Formula & Symmetry & Theory & Formation energy [eV per atom] \\
\hline
SnPb3Se4 & Pm-3m & AM05 & -0.5 \\